{"compound": "LiBC4N4 (LiTCB)", "space_group": "P-43m", "method": "DD-r2SCANH", "computed band gap [eV]": 10.8}
{"compound": "PN2H", "space_group": "P212121", "method": "HSE06", "computed band gap [eV]": 6.2}